Q: What does HSE give for AlV5 in C2/m (constrained to the Cr5Al lattice)?
A: The theoretical bandgap energy is 0.0 eV.

Q: What does r²SCAN give for Mo2Ti3C2N3 in R3m (under an applied pressure of 12 GPa)?
A: The theoretical bandgap energy is 0.0 eV.